Simulation summary

When B2 MnZn is calculated with r2SCAN+rVV10, the average DOS within approximately ±0.4 eV of the Fermi level is 0.390 states/eV per atom and the maximum local spin moment is 3.775 μ_B. Measurements on Mn0.50Zn0.50 (alloy, β1, CsCl type, Pm-3m) find an ordered moment of 3.4 μB (for Mn, canted, total Mn moment, neutron diffraction).